Q: What does GGA-PBEsol give for polar orthorhombic (Pca21) Hf0.5Zr0.5O2 with Sr on 3.12% of the cation sites and compensating vacancies on 1.56% of the O sites ((111) film at -1% biaxial strain, one quasi-random Zr16Hf15SrO63 cell, single domain, axis 1 the long one and 3 along the polarization as counted from fluorite) (remark: not checked against measurements)?
A: The piezoelectric constant d33,f of a clamped film (along its normal) is -3.24 pm/V.

Q: What does PBE0-D3(BJ)/SMD//B3LYP-D4 give for the cleavage of the Si–O bond of SiH3-OH by HF in the presence of H3O⁺ in water (3 further explicit waters, etchant at 1 mol/L, its parts already together, associative path) (remark: this method missed its lab check; the change with temperature is unreliable)?
A: The log10 of the Eyring rate per bond in s⁻¹ (80 °C, 1 mol/L of preassociated etchant) is 4.8.

Task: estimate the r2SCAN meta-GGA result for an In atom (neighbours O at 2.06, 2.08, 2.17, 2.20 and 2.22 Å; nearest metal Zn at 2.91 Å; 3.12 Å from the defect) at interstitial H (charge 0; as H on metal; nearest metals Zn at 1.8 Å, Zn at 1.8 Å, In at 3.0 Å, In at 3.1 Å and Zn at 3.2 Å) in a-InZnO (In:Zn = 1:2) (remark: a learned potential made the glass; the structure isn't a minimum in HSE06; this form is never the stable one in HSE06).
Answer: net s spin on the atom (in its PAW sphere) -0.001 electrons, net p spin on the atom (in its PAW sphere) -0.001 electrons and net d spin on the atom (in its PAW sphere) 0.000 electrons

Q: What does HSE06 hybrid DFT give for migration of the Hf_La–Vac_La pair in A-type La2O3 (path: the lowest for long-range travel within one plane, charge -2) (remark: a rival form or path lies close; not checked against measurements)?
A: The lowest principal value of the saddle's elastic dipole less the ground state's orientation average (positive if it expands the crystal) is 5.9 eV, the middle principal value of the saddle's elastic dipole less the ground state's orientation average (positive if it expands the crystal) is 9.4 eV and the highest principal value of the saddle's elastic dipole less the ground state's orientation average (positive if it expands the crystal) is 26.7 eV.

Q: What does r²SCAN+rVV10 give for a single W adatom at a close-packed step on vicinal Mo(110) (remark: this method missed its lab check on metal adatoms; the slab's magnetism may be an artefact)?
A: The adsorption energy at the step's foot, from the free atom (negative if bound) is -7.143 eV.

Q: What does r²SCAN+rVV10 give for the reaction HfCp2Cl2 → Hf(C5H5)2Cl* + Cl* (HfCp2Cl2 = dichlorobis(cyclopentadienyl)hafnium) at a full inhibitor layer of acetic acid (bound by AcOH → C2H3O2* + ½ H2; 7.6 per nm²), less one molecule per cell, on bare Ru(0001) (1.57 nm² cell) (remark: not checked against measurements; an unconfirmed saddle)?
A: The transition-state energy (relative to the separated reactants) is 1.20 eV, the activation barrier (from the adsorbed state) is 1.69 eV and the shift of the transition-state energy by the inhibitor (inhibited less uninhibited surface, each at its best site) is 3.45 eV.

Q: What does GGA-PBEsol give for a periodically ordered alloy containing 1 Sn_Si per 16 Si lattice sites in Si (space group No. 227) (neutral Si15Sn cell of symmetry F-43m, in shear on (111) along [11-2], other stresses relaxed)?
A: The true shear stress (at 1.4% shear strain) is 0.68 GPa, the true shear stress (at 3.5% shear strain) is 1.63 GPa, the true shear stress (at 7% shear strain) is 2.96 GPa, the true shear stress (at 10.5% shear strain) is 4.02 GPa, the true shear stress (at 14% shear strain) is 4.76 GPa and the true shear stress (at 17.5% shear strain) is 5.24 GPa.

Q: What does LC-ωPBE-D3(BJ)/SMD//B3LYP-D4 give for the aqueous cleavage of the Ge-N bond of Ge(OH)3-NH2 (a cluster model of the oxidised surface of a nitride of Ge) by HCl (3 further explicit waters, etchant at 1 mol/L, its parts already together, associative path) (remark: this method missed its lab check)?
A: The Gibbs energy barrier at 25 °C (largest rise from the reactants or any minimum reached first, even off the path) is 38.5 kJ/mol and the log10 of the Eyring rate per bond in s⁻¹ (25 °C, 1 mol/L of preassociated etchant) is 6.1.

Task: estimate the LAK on r²SCAN geometries result for a Zn atom (bonded to 4 O; 2.98 Å from the defect) at an O vacancy holding one H (charge +1; as H on metal; the missing O was bonded to 1 In, 1 Ga and 1 Zn; nearest metals Zn at 1.8 Å, In at 2.0 Å, Ga at 2.8 Å, Zn at 3.0 Å and Zn at 3.3 Å) in reduced-density amorphous InGaZnO4 (ρ = 5.24 g cm⁻³) (remark: such values missed their lab check; a learned potential made the glass; the structure isn't a minimum in HSE06).
Answer: quadrupole coupling C_Q of ⁶⁷Zn -18.9 MHz

Q: What does HSE06 hybrid DFT give for the Y-vacancy pair (Y_Ga–Vac_Ga) in GaAs (gallium arsenide) (in the lowest form on its migration path) (remark: the same calculation in r2SCAN missed its lab check)?
A: The relaxation volume (charge -3, Fermi level at the valence band top) is 1.1 Å³ and the relaxation volume (charge -3, Fermi level at the conduction band bottom) is -55.2 Å³.

Task: estimate the r²SCAN+rVV10 result for the band of the scissor of NH2 bonded to Si (7 modes per cell) at the reacting site before the step N-H* + MoF6 → N-MoF5* + HF on β-phase Si3N4 (0001) surface with areal densities of 6.0 NH2/nm² and 6.0 NH/nm² (1.5 nm² cell) (remark: such values missed their lab check in r2SCAN+rVV10).
Answer: harmonic wavenumber (intensity-weighted mean) 1533 cm-1 and harmonic wavenumber with D in place of H 1148 cm-1

Q: What does optB88-vdW//r²SCAN+rVV10 give for the reaction O-H* + Hf(NMe2)4 → O-Hf(NMe2)3* + HNMe2 (Hf(NMe2)4 = tetrakis(dimethylamido)hafnium) at a full inhibitor layer of bis(dimethylamino)dimethylsilane (bound by SiMe2(NMe2)2 + H* → SiC4H12N* + C2H7N; 2.1 per nm²), less one molecule per cell, on amorphous SiO2 surface with an OH density of 4.1 nm⁻² (1.45 nm² cell) (remark: not checked against measurements; one patch of a glass that a learned potential made; the reference layer relaxed to a lower form; the slab has a lower form)?
A: The reaction energy (from the separated reactants to the adsorbed products) is -2.18 eV and the reaction energy (from the separated reactants to the separated products) is -1.50 eV.

Task: estimate the r²SCAN on r²SCAN+rVV10 geometries result for one Ne atom in SiO2 (amorphous, Si:OH = 6:1, model formula Si36O75H6) (at one cell's bottleneck, in a ring of 7 Si and 7 O atoms, centred 2.1 Å from the nearest atom of the undisturbed glass, closest contact Ne to O 2.34 Å) (remark: not checked against measurements; the glass is a bond-switching model).
Answer: barrier to permeation (highest point of the easiest path through the glass, relative to the free gas) 0.52 eV and barrier to diffusion (highest point of the easiest path through the glass, relative to the lowest site) 0.59 eV

Q: What does ωB97M-V//ωB97X-D3(BJ) give for the gas-phase EI fragmentation HfI3 + e⁻ → [HfI2]⁺ + I + 2e⁻ (remark: not checked against measurements; includes a large, rough spin-orbit shift)?
A: The thermochemical threshold energy at 0 K is 10.90 eV.

Q: What does B2GP-PLYP-D3(BJ)//ωB97X-D3(BJ) give for dissociative electron attachment to gas-phase PdBr yielding Br⁻ and Pd (remark: not checked against measurements)?
A: The thermochemical threshold energy at 0 K is -0.90 eV.

Q: What does rev-vdW-DF2//r²SCAN+rVV10 give for the reaction H* + H* → H2(g) (recombinative desorption) at two neighbouring atoms of a step's edge (Ge-H and Ge-H) on hydrogen-terminated Si(001)-2×1 surface with SB steps in the non-rebonded configuration (4.73 nm² cell) (remark: r2SCAN+rVV10 missed its lab check on barriers; a spin crossing wasn't calculated; a state with two lone dangling bonds may have a lower, spin-polarized form; includes a rearrangement after desorption)?
A: The overall barrier (largest rise from any state to a later one, desorption included) is 1.63 eV.

Task: estimate the LAK + Landauer transport result for the rock-salt TiN(001) / CsCl-type RuAl(110) junction (listed from the bottom up, matched at 4:3 surface cells, strained by up to 2.9%, each crystal's close-packed rows turned from the last one's by 11°) (remark: the same calculation in r2SCAN missed its lab check on sharp joins of pure metals; an idealized interface).
Answer: specific resistance 2.17 fΩ m², mean electron reflection probability (incident from the lower TiN) 70.4 %, mean electron reflection probability (incident from the upper RuAl) 75.0 % and Landauer conductance per area 0.3350 ×10¹⁵ S/m²

Task: estimate the r2SCAN meta-GGA result for the O-O pair (O_i–O_i) in α-Al2O3 (in its lowest form at each charge) (remark: the supercell may bias an open shell's anisotropy; not checked against measurements).
Answer: slope of the formation energy with tensile biaxial strain in the (001) plane (charge +2, Fermi level at the valence band top) -442 meV/%, slope of the formation energy with tensile strain under uniaxial stress along [100] (charge +2, Fermi level at the valence band top, minimum over orientations) -216 meV/% and slope of the formation energy with tensile strain under uniaxial stress along [100] (charge +2, Fermi level at the valence band top, maximum over orientations) -107 meV/%

Task: estimate the r²SCAN+rVV10 result for the reaction Sn (adatom) + Ge (top layer) → Sn (top layer) + Ge (adatom) (an adatom's exchange into the top layer) on clean Si(001)-2×1, with its top layer of Ge (2.36 nm² cell) (remark: not checked against measurements; a spin crossing wasn't calculated; its electronic state is in doubt).
Answer: activation barrier 1.04 eV and reverse barrier (from an intermediate) 0.79 eV

Q: What does r2SCAN meta-GGA give for the Σ65 (810)[001] symmetric tilt grain boundary in fcc Cu (remark: a lower structure may exist; may depend on the cell's size)?
A: The shortest Cu-Cu distance is 2.32 Å.

Task: estimate the scalar-relativistic r²SCAN result for a free pair of neutral boron and xenon atoms (lowest electronic state found, the interaction energy over the bare nuclei's repulsion) (remark: not checked against measurements).
Answer: screening function (0.15 Å apart) 0.343, screening function (0.2 Å apart) 0.268, screening function (0.25 Å apart) 0.209, screening function (0.3 Å apart) 0.166, screening function (0.35 Å apart) 0.135 and screening function (0.4 Å apart) 0.112

Q: What does PBEsol ΔSCF on r²SCAN+rVV10 geometries give for a Sb atom (bonded to 3 O) of gaseous triethoxoantimony (Sb(OEt)3) (isolated molecule) (remark: its lab check passed, but lacked some of these elements; its calibration, in a metal, may not carry over)?
A: The core-level Sb 3d5/2 binding energy (from the vacuum level, calibrated to one measured line) is 535.83 eV.

Task: estimate the ωB97M-V//ωB97X-D3(BJ) result for the gas-phase dissociation CuCl(NCMe)⁻ → CuCl⁻ + MeCN (NCMe: acetonitrile) (remark: not checked against measurements).
Answer: dissociation energy at 0 K 0.82 eV

Task: estimate the HSE06 hybrid DFT result for an N dangling bond (back-bonded to two Ga and one Al) near the Al2O3/Al0.25Ga0.75N(0001) interface (1.1 Å into the Al0.25Ga0.75N from interface 2, the N face, (000-1), of Al0.25Ga0.75N against Al2O3, total charge +1, reaction: among the atoms of N-H + H on an anion, a step that breaks N-H and O-H and forms N-H and O-H) (remark: one path at one site in one model; not checked against measurements).
Answer: reaction energy (final less initial state) 0.00 eV

Task: estimate the r2SCAN meta-GGA result for a Zn atom (bonded to 4 O at 1.91 to 2.08 Å) in a-InZnO (In:Zn = 2:1) (defect-free, quenched sample 2) (remark: such values missed their lab check; a learned potential made the glass; the sign means little, as η is near 1).
Answer: quadrupole coupling C_Q of ⁶⁷Zn 15.6 MHz and field-gradient asymmetry η 0.99

Q: What does DD-PBE0 on HSE06 geometries give for interstitial F next to interstitial O in 4H-SiC (space group P63mc) (4H polytype, charge 0, spin 1/2, about Cs symmetry, nucleus: Si with 4 C at 1.88 to 1.91 Å, 4.6 Å from the atom with the most spin) (remark: this charge is never the stable one; the isotropic part lacks core polarization)?
A: The isotropic ²⁹Si hyperfine coupling a is -26.7 MHz and the axial ²⁹Si hyperfine coupling b (A∥ = a + 2b) is -4.82 MHz.

Q: What does RPBE give for the asymmetric 22.6° grain boundary (13 -11 3)/(7 13 -9) (Σ13) in fluorite CoSi2 (remark: not checked against measurements)?
A: The grain boundary energy is 0.91 J/m².

Task: estimate the rev-vdW-DF2 result for an ordered monolayer of the thiol C4H10S (R-SH → RS* + ½ H2, R = butyl) on pristine (111) facet of Ir (5.24 molecules per nm², 1 per cell).
Answer: number of gauche bonds in the tails 0 per cell, mean number of bonds to the surface 3 per molecule and mean bond length from the molecule's S to the surface's Ir 2.55 Å

Task: estimate the LAK on r²SCAN geometries result for an O atom (bonded to 2 In, 1 Ga and 1 Zn; 3.82 Å from the defect) at interstitial H (charge +1; as a hydroxyl; nearest metals Zn at 2.5 Å, In at 2.6 Å, In at 2.7 Å, In at 2.9 Å and In at 3.2 Å) in amorphous phase of In-Ga-Zn-O with 2:1:1 cation stoichiometry (remark: such values missed their lab check; a learned potential made the glass).
Answer: quadrupole coupling C_Q of ¹⁷O 3.07 MHz

Q: What does HSE06 on r²SCAN geometries give for a Ga atom (bonded to 4 O at 1.82 to 1.89 Å) in amorphous phase of In-Ga-Zn-O with 4:2:3 cation stoichiometry (defect-free, quenched sample 3) (remark: such values missed their lab check; a learned potential made the glass)?
A: The quadrupole coupling C_Q of ⁷¹Ga is 18.0 MHz.

Task: estimate the r²SCAN-D4/SMD//B3LYP-D4 with no outer waters and a literature proton hydration energy result for the aqueous equilibrium [VO2(H2O)4]⁺ + Cl⁻ + H⁺ ⇌ [VOCl(OH)(H2O)3]⁺ + H2O (remark: not checked against measurements, and ωB97M-V/SMD's mean absolute error on binding constants is 8.1 log units).
Answer: log10 of the equilibrium constant at 25 °C 4.3

Task: estimate the B3LYP-D4/C-PCM result for the reaction of the HF2⁻ anion with GeH(SiH3)2–SiH3 (model compound for SiGe) that cleaves the Ge–Si linkage in water (3 further explicit waters, etchant at 1 mol/L, direct path with no adduct) (remark: this method missed its lab check; ωB97M-V's barriers for Ge and SiGe are far above those from measured etch rates).
Answer: Gibbs energy rise at 25 °C (between the two points that set ωB97M-V's barrier) 181.3 kJ/mol